Relaxed structures from a DFT study of Be on Si's site next to P on C's site in SiC (P63mc)

They can include metastable forms and reference structures, such as a clean host or a free molecule. Learned potentials proposed many of the starting structures, and made any amorphous part.

A periodic cell (BeC199PSi199, charge +1), relaxed in r2SCAN:
400
Lattice="15.3893 0 0 -7.6947 13.3275 0 0 0 20.1545" pbc="T T T"
Si 6.157 0.001 -0.002
Si 7.695 7.997 -0.002
Si 0.001 10.663 -0.002
C 3.081 -0.001 1.884
C 6.159 0.001 1.889
C 9.237 0.002 1.89
C -1.533 2.669 1.883
C 1.55 2.669 1.871
C 4.621 2.667 1.885
C 7.697 2.668 1.889
C 10.771 2.67 1.881
C -3.084 5.34 1.873
C 0.009 5.34 1.871
C 3.08 5.332 1.885
C 6.157 5.332 1.889
C 9.234 5.334 1.887
C -4.617 7.999 1.887
C -1.538 8 1.884
C 1.542 8 1.885
C 4.618 7.997 1.889
C 7.695 7.997 1.889
C -6.154 10.661 1.887
C -3.076 10.664 1.887
C 0.002 10.665 1.889
C 3.081 10.664 1.889
C 6.158 10.661 1.887
C -7.69 13.318 1.873
C 4.62 13.324 1.881
Si 0.026 1.765 2.476
Si 3.084 1.776 2.512
Si 6.158 1.778 2.516
Si 9.234 1.779 2.516
Si 12.304 1.773 2.485
Si 1.541 4.444 2.511
Si 4.618 4.443 2.516
Si 7.695 4.445 2.517
Si 10.773 4.448 2.51
Si -1.536 4.471 2.476
Si -3.078 7.116 2.512
Si 0.002 7.115 2.512
Si 3.079 7.109 2.516
Si 6.156 7.109 2.518
Si 9.234 7.111 2.517
Si -4.614 9.775 2.515
Si -1.537 9.776 2.517
Si 1.54 9.776 2.516
Si 4.619 9.773 2.517
Si 7.697 9.773 2.517
Si -6.149 12.436 2.512
Si -3.075 12.44 2.517
Si 0.002 12.441 2.518
Si 3.079 12.439 2.516
Si 6.16 12.437 2.51
C 0.033 1.758 4.362
C 3.085 1.775 4.405
C 6.16 1.778 4.413
C 9.24 1.782 4.417
C 12.303 1.773 4.391
C 1.538 4.442 4.408
C 4.616 4.443 4.414
C 7.695 4.445 4.415
C 10.773 4.449 4.411
C -1.539 4.481 4.362
C -3.078 7.116 4.411
C 0.002 7.115 4.405
C 3.078 7.108 4.414
C 6.156 7.108 4.415
C 9.234 7.111 4.415
C -4.613 9.776 4.412
C -1.535 9.778 4.413
C 1.542 9.777 4.413
C 4.619 9.773 4.415
C 7.697 9.773 4.415
C -6.149 12.436 4.411
C -3.073 12.441 4.413
C 0.007 12.443 4.417
C 3.085 12.443 4.417
C 6.161 12.437 4.411
Si -1.507 2.684 4.804
Si 3.083 0.002 5.037
Si 6.16 0.002 5.038
Si 9.24 0.004 5.041
Si 1.55 2.671 5.044
Si 4.617 2.666 5.031
Si 7.695 2.67 5.035
Si 10.776 2.679 5.032
Si -3.083 5.344 5.027
Si 0.01 5.339 5.044
Si 3.075 5.33 5.032
Si 6.153 5.332 5.036
Si 9.23 5.337 5.036
Si -4.617 8.003 5.035
Si -1.535 8.001 5.037
Si 1.539 7.997 5.031
Si 4.616 7.995 5.036
Si 7.694 7.997 5.037
Si -6.15 10.659 5.035
Si -3.074 10.665 5.037
Si 0.004 10.665 5.038
Si 3.082 10.66 5.035
Si 6.159 10.657 5.037
Si -7.686 13.317 5.027
Si 4.63 13.324 5.032
C 6.161 0 6.928
C 9.242 0.005 6.932
C 1.545 2.639 6.912
C 4.614 2.658 6.923
C 7.686 2.664 6.926
C 10.757 2.67 6.93
C -0.021 5.35 6.912
C 3.07 5.327 6.924
C 6.149 5.329 6.927
C 9.227 5.337 6.93
C -3.107 5.383 6.925
C -4.625 8.013 6.926
C -1.545 8.008 6.927
C 1.531 7.998 6.923
C 4.612 7.992 6.927
C 7.691 7.995 6.928
C -6.145 10.647 6.926
C -3.075 10.664 6.927
C 0.002 10.667 6.928
C 3.071 10.656 6.926
C 6.157 10.654 6.93
C -7.664 13.277 6.925
C -4.61 13.317 6.927
C 4.612 13.312 6.93
P -1.365 2.766 6.967
Si 13.89 0.706 7.647
Si 1.555 0.893 7.565
Si 4.617 0.882 7.56
Si 7.695 0.888 7.564
Si 10.777 0.892 7.578
Si 3.07 3.554 7.564
Si 6.148 3.56 7.565
Si 9.208 3.567 7.569
Si 12.173 3.68 7.647
Si -1.527 6.231 7.565
Si 1.535 6.213 7.564
Si 4.612 6.217 7.56
Si 7.686 6.223 7.562
Si 10.752 6.258 7.563
Si -3.08 8.892 7.56
Si -0.006 8.89 7.56
Si 3.079 8.876 7.565
Si 6.154 8.876 7.562
Si 9.231 8.884 7.561
Si -4.612 11.546 7.56
Si 4.615 11.523 7.569
Si 7.718 11.514 7.563
Si -1.538 11.551 7.56
Si 1.538 11.552 7.564
Be 0.364 3.764 7.72
C 1.537 0.878 9.46
C 4.616 0.885 9.455
C 7.694 0.888 9.457
C 10.776 0.891 9.467
C 13.854 0.859 9.501
C 3.074 3.549 9.454
C 0.012 3.561 9.474
C 6.151 3.552 9.455
C 9.227 3.555 9.46
C 12.287 3.572 9.501
C -1.549 6.224 9.46
C 1.532 6.219 9.454
C 4.609 6.215 9.453
C 7.687 6.218 9.455
C 10.764 6.227 9.458
C -3.082 8.887 9.456
C -0.004 8.886 9.455
C 3.074 8.882 9.455
C 6.151 8.88 9.455
C 9.229 8.883 9.456
C -4.618 11.547 9.456
C 4.614 11.544 9.46
C 7.696 11.54 9.458
C -1.54 11.55 9.455
C 1.538 11.551 9.457
Si -1.52 2.677 10.083
Si 1.523 2.658 10.079
Si 4.611 2.659 10.082
Si 7.687 2.662 10.085
Si 10.757 2.663 10.107
Si -0.015 5.322 10.079
Si 3.067 5.325 10.082
Si 6.148 5.329 10.082
Si 9.226 5.334 10.085
Si -3.086 5.352 10.105
Si -4.621 8.002 10.085
Si -1.544 8 10.083
Si 1.53 7.995 10.082
Si 4.611 7.992 10.082
Si 7.691 7.995 10.082
Si -6.153 10.656 10.085
Si -3.079 10.662 10.081
Si -0.004 10.662 10.081
Si 3.071 10.658 10.085
Si 6.155 10.655 10.085
Si -7.681 13.31 10.105
Si -4.617 13.322 10.083
Si -1.541 13.325 10.081
Si 1.535 13.326 10.086
Si 4.607 13.316 10.107
C 6.155 -0.001 11.968
C 9.231 -0.001 11.972
C 1.539 2.659 11.973
C 4.613 2.663 11.968
C 7.691 2.665 11.97
C 10.765 2.664 11.983
C 13.844 2.662 11.971
C -3.083 5.338 11.982
C -0.006 5.335 11.973
C 3.073 5.328 11.967
C 6.151 5.33 11.968
C 9.23 5.331 11.97
C -1.542 7.999 11.97
C 1.535 7.995 11.968
C 4.613 7.994 11.968
C 7.691 7.995 11.969
C 10.77 7.998 11.971
C -3.079 10.662 11.969
C -0.002 10.662 11.968
C 3.075 10.66 11.97
C 6.154 10.659 11.97
C 9.233 10.66 11.971
C -7.692 13.32 11.982
C -4.616 13.324 11.97
C 4.611 13.322 11.983
Si -0.001 1.775 12.604
Si 3.076 1.772 12.602
Si 6.152 1.775 12.601
Si 9.226 1.774 12.608
Si 12.307 1.775 12.608
Si -1.542 4.444 12.604
Si 1.533 4.439 12.597
Si 4.612 4.44 12.599
Si 7.69 4.442 12.601
Si 10.767 4.445 12.608
Si -3.08 7.114 12.607
Si -0.005 7.11 12.602
Si 3.073 7.106 12.599
Si 6.152 7.106 12.6
Si 9.231 7.109 12.602
Si -4.617 9.774 12.602
Si -1.541 9.775 12.601
Si 1.535 9.772 12.601
Si 4.614 9.77 12.601
Si 7.694 9.771 12.602
Si -6.152 12.434 12.607
Si -3.078 12.437 12.601
Si -0.003 12.438 12.602
Si 3.071 12.435 12.608
Si 6.155 12.434 12.608
C -0.002 1.776 14.497
C 3.078 1.775 14.495
C 6.154 1.776 14.494
C 9.23 1.776 14.499
C 12.308 1.776 14.499
C -1.542 4.442 14.497
C 1.537 4.442 14.492
C 4.615 4.441 14.492
C 7.692 4.442 14.494
C 10.769 4.443 14.498
C -3.079 7.11 14.498
C -0.002 7.109 14.495
C 3.076 7.107 14.492
C 6.154 7.107 14.493
C 9.232 7.108 14.495
C -4.617 9.774 14.495
C -1.54 9.775 14.495
C 1.537 9.773 14.494
C 4.615 9.772 14.494
C 7.694 9.773 14.495
C -6.155 12.437 14.498
C -3.078 12.438 14.495
C -0.001 12.439 14.495
C 3.075 12.437 14.499
C 6.154 12.437 14.498
Si 3.079 -0.001 15.119
Si 6.155 0 15.118
Si 9.231 -0.001 15.121
Si -1.54 2.665 15.118
Si 1.539 2.665 15.116
Si 4.616 2.665 15.117
Si 7.692 2.666 15.119
Si 10.77 2.665 15.12
Si -3.079 5.332 15.118
Si -0.001 5.332 15.116
Si 3.076 5.33 15.114
Si 6.153 5.331 15.117
Si 9.23 5.332 15.118
Si -4.618 7.998 15.119
Si -1.54 7.999 15.119
Si 1.538 7.996 15.117
Si 4.615 7.995 15.117
Si 7.693 7.996 15.118
Si -6.156 10.66 15.119
Si -3.078 10.662 15.118
Si -0.001 10.662 15.118
Si 3.076 10.66 15.119
Si 6.155 10.659 15.118
Si -7.695 13.326 15.118
Si 4.615 13.326 15.12
C 0 -0.001 17.005
C 3.079 -0.001 17.006
C 6.156 0 17.006
C 9.233 0 17.008
C 12.311 -0.001 17.007
C -1.539 2.666 17.005
C 1.54 2.666 17.003
C 4.617 2.665 17.004
C 7.694 2.666 17.006
C 10.771 2.666 17.007
C -3.079 5.332 17.005
C 0 5.332 17.003
C 3.078 5.332 17.002
C 6.155 5.331 17.005
C 9.232 5.332 17.005
C -4.618 7.998 17.006
C -1.539 7.998 17.006
C 1.539 7.998 17.004
C 4.616 7.996 17.005
C 7.694 7.996 17.006
C -6.156 10.661 17.006
C -3.078 10.663 17.006
C 0 10.663 17.006
C 3.077 10.662 17.006
C 6.155 10.661 17.005
Si 1.541 0.888 17.632
Si 4.618 0.889 17.635
Si 7.694 0.889 17.636
Si 10.772 0.889 17.635
Si 13.851 0.888 17.632
Si 0.001 3.555 17.63
Si 3.08 3.555 17.631
Si 6.156 3.555 17.635
Si 9.232 3.555 17.634
Si 12.311 3.555 17.632
Si -1.539 6.222 17.632
Si 1.541 6.221 17.631
Si 4.617 6.22 17.634
Si 7.693 6.22 17.635
Si 10.77 6.221 17.632
Si -3.079 8.886 17.635
Si 0 8.886 17.635
Si 3.078 8.885 17.635
Si 6.155 8.884 17.635
Si 9.233 8.885 17.635
Si 4.617 11.549 17.634
Si 7.695 11.548 17.632
Si -4.617 11.55 17.635
Si -1.539 11.551 17.636
Si 1.539 11.55 17.636
C 1.541 0.888 19.526
C 4.619 0.889 19.53
C 7.696 0.89 19.532
C 10.774 0.889 19.53
C 13.852 0.889 19.527
C 0.003 3.556 19.525
C 3.082 3.557 19.525
C 6.157 3.555 19.53
C 9.233 3.556 19.529
C 12.312 3.556 19.527
C -1.538 6.222 19.526
C 1.543 6.223 19.525
C 4.618 6.221 19.53
C 7.694 6.22 19.531
C 10.77 6.222 19.526
C -3.078 8.886 19.53
C 0.001 8.887 19.53
C 3.079 8.887 19.53
C 6.156 8.885 19.531
C 9.233 8.885 19.53
C 4.618 11.549 19.529
C 7.695 11.547 19.526
C -4.616 11.55 19.53
C -1.538 11.552 19.531
C 1.54 11.552 19.532
Si 3.08 -0.001 20.149
Si -1.536 2.668 20.141
Si 1.546 2.668 20.14
Si 10.772 2.668 20.144
Si -3.081 5.337 20.14
Si 0.005 5.336 20.14
Si 3.08 5.333 20.149
Si -1.539 7.999 20.149
Si -7.692 13.323 20.14
Si 4.618 13.326 20.144
Si 9.235 0.001 20.152
Si 4.619 2.666 20.15
Si 7.695 2.667 20.152
Si 6.156 5.332 20.152
Si 9.233 5.333 20.15
Si -4.617 7.999 20.151
Si 1.541 7.999 20.15
Si 4.617 7.997 20.152
Si -6.155 10.661 20.151
Si -3.077 10.663 20.152
Si 3.079 10.663 20.152
Si 6.157 10.661 20.15

A periodic cell (BeC199PSi199, net moment 1 μB), relaxed in r2SCAN:
400
Lattice="15.3893 0 0 -7.6947 13.3275 0 0 0 20.1545" pbc="T T T"
Si 6.156 0 0
Si 9.234 0.001 -0.001
Si 7.694 2.667 -0.001
Si 6.155 5.332 0
Si 4.617 7.997 0
Si 7.694 7.997 -0.001
Si -3.077 10.663 -0.001
Si 0 10.663 0
Si 3.078 10.662 -0.001
C 3.08 -0.001 1.885
C 6.157 0.001 1.889
C 9.235 0.001 1.889
C -1.535 2.668 1.883
C 1.549 2.669 1.873
C 4.62 2.667 1.886
C 7.695 2.667 1.889
C 10.768 2.67 1.878
C 0.008 5.338 1.873
C 3.079 5.332 1.887
C 6.156 5.332 1.889
C 9.233 5.333 1.887
C 12.305 5.339 1.873
C -4.618 7.999 1.887
C -1.539 7.999 1.885
C 1.541 7.999 1.886
C 4.617 7.997 1.889
C 7.694 7.997 1.889
C -6.155 10.661 1.887
C -3.077 10.663 1.888
C 0.001 10.664 1.889
C 3.079 10.663 1.889
C 6.157 10.661 1.887
C 4.618 13.322 1.878
C 7.698 13.319 1.873
Si 0.023 1.767 2.482
Si 3.082 1.777 2.517
Si 6.156 1.778 2.518
Si 9.233 1.778 2.517
Si 12.301 1.771 2.486
Si 1.539 4.443 2.518
Si 4.616 4.443 2.519
Si 7.694 4.444 2.519
Si 10.772 4.446 2.512
Si -1.537 4.468 2.482
Si -3.078 7.114 2.515
Si 0.002 7.113 2.517
Si 3.078 7.108 2.519
Si 6.155 7.108 2.52
Si 9.234 7.11 2.519
Si -4.615 9.775 2.517
Si -1.538 9.775 2.519
Si 1.539 9.774 2.518
Si 4.617 9.773 2.519
Si 7.696 9.773 2.519
Si -6.151 12.437 2.515
Si -3.076 12.44 2.519
Si 0.001 12.44 2.52
Si 3.078 12.438 2.517
Si 6.159 12.438 2.512
C 0.03 1.76 4.365
C 3.082 1.776 4.406
C 6.158 1.778 4.413
C 9.237 1.78 4.416
C 12.297 1.769 4.383
C 1.537 4.442 4.411
C 4.616 4.442 4.415
C 7.694 4.444 4.416
C 10.772 4.447 4.411
C -1.539 4.478 4.365
C -3.079 7.114 4.412
C 0.001 7.113 4.406
C 3.077 7.108 4.415
C 6.155 7.108 4.416
C 9.234 7.11 4.415
C -4.614 9.775 4.412
C -1.537 9.776 4.414
C 1.54 9.776 4.413
C 4.618 9.773 4.416
C 7.696 9.773 4.415
C -6.151 12.436 4.412
C -3.075 12.44 4.414
C 0.004 12.442 4.416
C 3.082 12.441 4.416
C 6.158 12.437 4.411
Si -1.52 2.677 4.81
Si 3.081 0.003 5.04
Si 6.157 0.001 5.039
Si 9.237 0.002 5.04
Si 4.615 2.664 5.037
Si 7.692 2.667 5.037
Si 10.772 2.675 5.033
Si -3.082 5.34 5.031
Si 3.073 5.329 5.04
Si 6.152 5.331 5.039
Si 9.23 5.335 5.038
Si -4.617 8.002 5.037
Si -1.535 7.998 5.04
Si 1.537 7.996 5.037
Si 4.614 7.994 5.039
Si 7.693 7.996 5.039
Si -6.152 10.66 5.037
Si -3.075 10.664 5.039
Si 0.002 10.663 5.039
Si 3.078 10.66 5.037
Si 6.157 10.658 5.038
Si -7.689 13.32 5.031
Si 4.624 13.323 5.033
Si 1.547 2.671 5.058
Si 0.008 5.336 5.058
C 6.159 0 6.928
C 9.239 0.003 6.931
C 1.565 2.644 6.919
C 4.622 2.662 6.926
C 7.686 2.664 6.927
C 10.747 2.669 6.929
C 3.073 5.329 6.928
C 6.151 5.331 6.929
C 9.227 5.336 6.93
C -3.105 5.38 6.926
C -0.005 5.365 6.919
C -4.624 8.012 6.926
C -1.545 8.006 6.929
C 1.538 8.004 6.926
C 4.614 7.993 6.929
C 7.692 7.996 6.929
C -6.146 10.649 6.926
C -3.076 10.664 6.928
C 0.001 10.665 6.928
C 3.072 10.655 6.927
C 6.157 10.654 6.93
C -7.666 13.28 6.926
C -4.612 13.318 6.929
C 4.607 13.305 6.929
P -1.386 2.754 6.961
Si 13.877 0.707 7.638
Si 1.55 0.905 7.563
Si 4.616 0.886 7.558
Si 7.693 0.888 7.561
Si 10.774 0.89 7.574
Si 3.067 3.547 7.559
Si 6.148 3.556 7.562
Si 9.206 3.562 7.565
Si 12.167 3.669 7.638
Si -1.52 6.222 7.563
Si 1.527 6.214 7.559
Si 4.609 6.216 7.559
Si 7.686 6.221 7.561
Si 10.755 6.254 7.561
Si -3.078 8.89 7.559
Si -0.003 8.886 7.558
Si 3.076 8.878 7.562
Si 6.153 8.877 7.561
Si 9.232 8.885 7.56
Si -4.612 11.549 7.559
Si 4.609 11.524 7.565
Si 7.715 11.519 7.561
Si -1.539 11.551 7.559
Si 1.537 11.55 7.561
Be 0.325 3.742 7.704
C 1.538 0.884 9.461
C 4.616 0.887 9.455
C 7.694 0.888 9.456
C 10.775 0.89 9.466
C 13.852 0.86 9.498
C 0.016 3.564 9.488
C 3.077 3.551 9.455
C 6.152 3.553 9.456
C 9.227 3.555 9.459
C 12.287 3.57 9.498
C -1.544 6.221 9.461
C 1.535 6.221 9.455
C 4.612 6.217 9.455
C 7.69 6.219 9.456
C 10.766 6.226 9.458
C -3.08 8.886 9.456
C -0.002 8.886 9.455
C 3.075 8.883 9.456
C 6.153 8.882 9.456
C 9.231 8.884 9.456
C -4.617 11.549 9.456
C 4.614 11.545 9.459
C 7.697 11.542 9.458
C -1.539 11.551 9.455
C 1.538 11.551 9.456
Si 3.076 0 10.079
Si 6.153 -0.001 10.079
Si 9.231 -0.001 10.082
Si -1.513 2.681 10.072
Si 1.522 2.67 10.077
Si 4.61 2.664 10.078
Si 7.688 2.664 10.082
Si 10.76 2.665 10.103
Si -3.081 5.35 10.099
Si -0.005 5.315 10.077
Si 3.069 5.327 10.076
Si 6.15 5.33 10.079
Si 9.229 5.334 10.082
Si -4.619 8.001 10.082
Si -1.54 7.995 10.079
Si 1.534 7.992 10.078
Si 4.613 7.993 10.079
Si 7.692 7.995 10.08
Si -6.153 10.659 10.082
Si -3.079 10.662 10.079
Si -0.002 10.661 10.079
Si 3.073 10.657 10.082
Si 6.156 10.657 10.082
Si -7.68 13.316 10.099
Si 4.61 13.317 10.103
C 6.155 0 11.968
C 9.232 -0.001 11.971
C 1.543 2.66 11.977
C 4.615 2.664 11.968
C 7.692 2.665 11.97
C 10.765 2.664 11.982
C 13.844 2.662 11.969
C -3.081 5.337 11.981
C -0.003 5.338 11.977
C 3.075 5.33 11.967
C 6.153 5.33 11.968
C 9.231 5.331 11.97
C -4.618 7.998 11.971
C -1.541 7.999 11.97
C 1.536 7.997 11.968
C 4.614 7.995 11.968
C 7.693 7.996 11.968
C -6.156 10.661 11.971
C -3.078 10.662 11.969
C -0.001 10.662 11.968
C 3.075 10.661 11.97
C 6.154 10.66 11.97
C -7.691 13.322 11.981
C -4.616 13.325 11.97
C 4.611 13.323 11.982
Si 0.001 1.778 12.6
Si 3.077 1.775 12.601
Si 6.152 1.776 12.599
Si 9.228 1.775 12.605
Si 12.311 1.777 12.604
Si -1.538 4.443 12.6
Si 1.534 4.44 12.597
Si 4.613 4.441 12.597
Si 7.691 4.442 12.599
Si 10.77 4.445 12.604
Si -3.078 7.113 12.604
Si -0.002 7.108 12.601
Si 3.074 7.106 12.597
Si 6.153 7.107 12.598
Si 9.232 7.109 12.599
Si -4.617 9.774 12.6
Si -1.54 9.774 12.599
Si 1.536 9.772 12.599
Si 4.615 9.771 12.599
Si 7.694 9.772 12.599
Si -6.152 12.437 12.604
Si -3.078 12.439 12.599
Si -0.003 12.438 12.599
Si 3.073 12.436 12.605
Si 6.156 12.436 12.604
C -0.002 1.776 14.496
C 3.079 1.775 14.497
C 6.155 1.776 14.494
C 9.231 1.776 14.498
C 12.309 1.776 14.498
C -1.541 4.442 14.496
C 1.538 4.442 14.494
C 4.616 4.442 14.493
C 7.693 4.442 14.494
C 10.77 4.443 14.497
C -3.079 7.11 14.498
C -0.001 7.111 14.497
C 3.076 7.108 14.493
C 6.155 7.108 14.493
C 9.233 7.108 14.494
C -4.617 9.774 14.495
C -1.539 9.775 14.494
C 1.538 9.774 14.494
C 4.615 9.773 14.494
C 7.694 9.773 14.494
C -6.154 12.438 14.498
C -3.077 12.439 14.494
C -0.001 12.439 14.494
C 3.075 12.438 14.498
C 6.155 12.438 14.497
Si 0 0 15.116
Si 3.079 0 15.118
Si 6.155 0 15.117
Si 9.231 -0.001 15.119
Si 12.31 -0.001 15.118
Si -1.54 2.665 15.116
Si 1.539 2.665 15.115
Si 4.616 2.665 15.116
Si 7.692 2.665 15.117
Si 10.771 2.665 15.118
Si -3.078 5.332 15.116
Si 0 5.332 15.115
Si 3.076 5.331 15.114
Si 6.154 5.331 15.116
Si 9.231 5.331 15.117
Si -4.618 7.998 15.117
Si -1.539 7.998 15.118
Si 1.538 7.997 15.116
Si 4.615 7.996 15.116
Si 7.693 7.996 15.116
Si -6.155 10.661 15.117
Si -3.078 10.663 15.117
Si -0.001 10.662 15.117
Si 3.076 10.661 15.117
Si 6.155 10.66 15.117
C 0 -0.001 17.005
C 3.079 -0.001 17.006
C 6.156 0 17.006
C 9.233 0 17.007
C 12.311 -0.001 17.006
C -1.539 2.666 17.004
C 1.54 2.666 17.004
C 4.618 2.666 17.005
C 7.694 2.666 17.006
C 10.771 2.666 17.006
C -3.079 5.332 17.005
C 0 5.332 17.004
C 3.078 5.332 17.003
C 6.155 5.331 17.005
C 9.232 5.332 17.005
C -4.618 7.998 17.005
C -1.539 7.998 17.006
C 1.539 7.998 17.005
C 4.616 7.996 17.005
C 7.694 7.996 17.005
C -6.156 10.661 17.005
C -3.078 10.662 17.006
C 0 10.663 17.006
C 3.077 10.662 17.006
C 6.155 10.661 17.005
Si 1.54 0.888 17.633
Si 4.617 0.889 17.636
Si 7.694 0.889 17.636
Si 10.772 0.888 17.634
Si 13.851 0.889 17.632
Si 0.001 3.555 17.631
Si 3.079 3.555 17.632
Si 6.155 3.555 17.635
Si 9.232 3.555 17.634
Si 12.311 3.555 17.632
Si -1.539 6.221 17.633
Si 1.54 6.221 17.632
Si 4.616 6.22 17.635
Si 7.693 6.22 17.635
Si 10.771 6.221 17.633
Si -3.078 8.886 17.635
Si 0 8.886 17.636
Si 3.078 8.885 17.635
Si 6.155 8.884 17.635
Si 9.233 8.885 17.635
Si 4.617 11.549 17.634
Si 7.695 11.549 17.633
Si -4.617 11.55 17.635
Si -1.539 11.551 17.636
Si 1.539 11.55 17.636
C 1.54 0.888 19.527
C 4.618 0.889 19.531
C 7.695 0.889 19.532
C 10.773 0.889 19.529
C 13.851 0.888 19.527
C 0.002 3.556 19.525
C 3.082 3.556 19.526
C 6.157 3.555 19.531
C 9.232 3.556 19.528
C 12.311 3.556 19.527
C -1.539 6.221 19.527
C 1.542 6.222 19.526
C 4.618 6.22 19.531
C 7.694 6.22 19.531
C 10.769 6.222 19.526
C -3.078 8.886 19.53
C 0.001 8.886 19.531
C 3.079 8.886 19.531
C 6.156 8.884 19.531
C 9.233 8.885 19.531
C 4.617 11.549 19.528
C 7.695 11.547 19.526
C -4.617 11.55 19.53
C -1.538 11.551 19.531
C 1.54 11.551 19.532
Si -1.537 2.667 20.144
Si 1.544 2.668 20.144
Si 10.77 2.668 20.145
Si -3.081 5.336 20.143
Si 0.005 5.335 20.144
Si -7.693 13.323 20.143
Si 4.618 13.325 20.145
Si 3.079 0 20.152
Si 4.618 2.667 20.152
Si 3.079 5.332 20.152
Si 9.232 5.333 20.152
Si -4.617 7.998 20.152
Si -1.539 7.998 20.152
Si 1.54 7.998 20.152
Si -6.155 10.661 20.152
Si 6.156 10.661 20.152
